Calculated properties

tetragonal BeHg₃Se₄ (I4̄2m), interstitial manganese (Mnᵢ) by r²SCAN+rVV10 -> ΔV on adding one Mn atom 16.8 Å^3, total magnetic moment of the cell with one extra Mn atom relative to the pristine cell 4.87 μ_B
cubic AlTi₃C₄ (Pm3̄m), interstitial manganese (Mnᵢ) by DFT-r2SCAN -> ΔV on adding one Mn atom 19.4 Å^3, total magnetic moment of the cell with one extra Mn atom relative to the pristine cell 0.00 μ_B